First-principles data

Within SCAN, tetragonal SnZnO2 (space group #99) is found to have a mean electron effective mass of 0.53 m_e. cubic potassium tetrahydridoborate (space group #216) ([110] axis strained uniaxially by -2%) was studied in r2SCAN, where its hole mass (harmonic mean over directions) equals 1.536 m_e, its energy relative to the unstrained cell equals 0.445 meV/atom and its uniaxial stress, positive in tension equals -0.499 GPa.